First-principles data

* H-terminated Si(001)-(2×1) except at the reaction site, reaction Ge2H6(g) → Ge2H5* + H* (dissociative adsorption) at neighbouring atoms of two dimers in one row (bare Si and bare Si), A = 2.36 nm² per surface cell: RPBE//r2SCAN+rVV10 (remark: r2SCAN+rVV10 missed its lab check on barriers; the saddle may be that of another motion) activation barrier (from the adsorbed state) -0.31 eV, transition-state energy (relative to the separated reactants) 0.02 eV, reverse barrier 2.18 eV, overall barrier (largest rise from any state to a later one) 0.33 eV
* amorphous Al2O3 surface bearing 7.2 OH groups per nm², reaction OH* + triazole → C2H2N3* + H2O (triazole = 1,2,4-triazole), A = 1.11 nm² per cell: HSE06-D3(BJ)//r2SCAN+rVV10 (remark: r2SCAN+rVV10 missed its lab check on barriers; a lower path may exist; includes a surface proton's move; one patch of a glass that a learned potential made; other bonds change too; the slab has a lower form) activation barrier (from the adsorbed state) 1.05 eV
* amorphous SiO2 surface bearing 4.1 OH groups per nm², reaction OH* + EtSH → SEt* + H2O (EtSH = ethanethiol), A = 1.45 nm² per cell: r2SCAN+rVV10 (remark: this method missed its lab check on barriers; one patch of a glass that a learned potential made; the slab has a lower form) activation barrier (from the adsorbed state) 1.72 eV, transition-state energy (relative to the separated reactants) 0.92 eV
* GaN(0001), with three F for every four top Ga atoms, etch step *GaF2 + *N + HF(g) + HF(g) → *GaF2-F + *N-H + HF(g) (HF splitting its H-F bond over GaF2 and N, with a second HF as the proton's relay), surface area of 1.05 nm² per cell: HSE06-D3(BJ)//r2SCAN+rVV10 (remark: not checked against measurements; a barrierless path may exist; a higher saddle may lie on the way; the polar slab has an unscreened field; the saddle covers only a later part of the step) activation barrier (from the adsorbed state) 2.40 eV, transition-state energy (relative to the separated reactants) 0.19 eV
* Zn2SiO4 in non-crystalline form, reaction Si-O + HF → Si-F + H-O of one molecule with one Si-O bond, attack on Si with 4 O ligands, at one bond of length 1.6 Å selected for a low TS, leaving O attached to 1 Si and 1 Zn at 109° relative to the bond: r2SCAN on r2SCAN+rVV10 geometries (remark: barely checked against measurements; a learned potential made the glass; other bonds change too; probably about 0.2 eV too low, to judge by coupled cluster on molecules; the search is unsure in glasses with a metal; the molecule is no longer intact at the start; a higher saddle may lie on the way) activation barrier (from the molecule's lowest state beside the bond) 0.64 eV
* amorphous HfO2 surface bearing 6.7 OH groups per nm², reaction [C4H10O3P]H* + Hf(OtBu)4 → [C4H10O3P]Hf(OtBu)3* + tBuOH (Hf(OtBu)4 = tetrakis(tert-butoxo)hafnium) at a full inhibitor layer of butylphosphonic acid (bound by BuPO3H2 + OH* → PC4H10O3* + H2O; 3.3 per nm²), A = 1.19 nm² per cell: optB88-vdW//r2SCAN+rVV10 (remark: not checked against measurements; crowded by its periodic images; one patch of a glass that a learned potential made) activation barrier (from the adsorbed state) 1.36 eV
* Cl-terminated Si(001)-(2×1), reaction GeH4(g) + Cl* → H* + GeH3Cl(g) (exchange with a surface group; the two bonds swap partners) at a surface Ge atom next to Ge, A = 2.36 nm² per surface cell: rev-vdW-DF2//r2SCAN+rVV10 (remark: not checked against measurements) activation barrier (from the adsorbed state) 1.30 eV, transition-state energy (relative to the separated reactants) 1.17 eV, reverse barrier (from the adsorbed products) 1.07 eV, overall barrier (largest rise from any state to a later one, desorption included) 1.30 eV
* hydroxylated m-ZrO2(-111), bridging OH coverage 4.5 nm⁻², reaction O-H* + Ru(EtCp)(NC4H4) → O-Ru(NC4H4)* + EtCpH (Ru(EtCp)(NC4H4) = (ethylcyclopentadienyl)(pyrrolyl)ruthenium), A = 1.33 nm² per cell: r2SCAN+rVV10 (remark: this method missed its lab check on barriers; a higher saddle may lie on the way) activation barrier (from the adsorbed state) 2.06 eV, transition-state energy (relative to the separated reactants) 0.39 eV
* hydroxylated w-ZnO(0001) with 5.6 bridging OH nm⁻², reaction aniline → NHPh* + H* (by N-H scission), A = 1.08 nm² per cell: optB88-vdW//r2SCAN+rVV10 (remark: r2SCAN+rVV10 missed its lab check on barriers; includes a rearrangement of the surface; the polar slab has an unscreened field) activation barrier (from the adsorbed state) 0.39 eV
* bare TiN(100), reaction MoOCl4 → MoOCl3* + Cl* at a full inhibitor layer of acetylacetone (enol) (bound by Hacac → C5H7O2* + ½ H2; 3.4 per nm²), 1.78 nm² cell: optB88-vdW//r2SCAN+rVV10 (remark: not checked against measurements; its electronic state is in doubt; the adsorbed precursor is ionized, so this holds only at about one per cell) activation barrier (from the adsorbed state) 1.65 eV
* bare Cu(111) surface, reaction iPrOH → C3H7O* + H* (by C-H scission; iPrOH = isopropanol), A = 0.88 nm² per cell: r2SCAN+rVV10 (remark: this method missed its lab check on barriers; a structure isn't fully relaxed) activation barrier (from the adsorbed state) 1.33 eV, transition-state energy (relative to the separated reactants) 0.62 eV
* β-Si3N4(0001) with 6.0 OH and 6.0 NH per nm², reaction O-H* + Ru(acac)3 → O-Ru(acac)2* + Hacac (Ru(acac)3 = tris(acetylacetonato)ruthenium), 1.50 nm² cell: HSE06-D3(BJ)//r2SCAN+rVV10 (remark: r2SCAN+rVV10 missed its lab check on barriers; a lower, reacted state exists; the saddle covers only part of the step; the slab has a lower form) activation barrier (from the adsorbed state) 1.12 eV
* Cl-terminated Ge(001)-(2×1) except at the reaction site, reaction Si3H8(g) → Si2H5* + SiH3* (dissociative adsorption) at the two atoms of one dimer (bare Ge and bare Ge), A = 2.56 nm² per surface cell: RPBE//r2SCAN+rVV10 (remark: r2SCAN+rVV10 missed its lab check on barriers; one fragment hasn't reached its own site) activation barrier (from the adsorbed state) 0.65 eV, transition-state energy (relative to the separated reactants) 0.90 eV, overall barrier (largest rise from any state to a later one) 0.90 eV
* OH-passivated 4H-SiC(0001) (one Si–OH bond per topmost Si), reaction O-H* + MoOCl4 → O-MoCl4(OH)*, A = 0.98 nm² per cell: r2SCAN+rVV10 (remark: this method missed its lab check on barriers; a lower path may exist; an electron probably moves on adsorption; on the hexagonally stacked one of this polytype's two terraces) activation barrier (from the adsorbed state) 1.35 eV
* bare Co(0001) surface, reaction Mo(MeCp)(CO)2(NO) → C8H6MoNO3* + H* (by C-H scission; Mo(MeCp)(CO)2(NO) = dicarbonyl(methylcyclopentadienyl)(nitrosyl)molybdenum), A = 0.84 nm² per cell: rev-vdW-DF2//r2SCAN+rVV10 (remark: r2SCAN+rVV10 missed its lab check on barriers; other bonds change too) activation barrier (from the adsorbed state) 1.14 eV, transition-state energy (relative to the separated reactants) -1.93 eV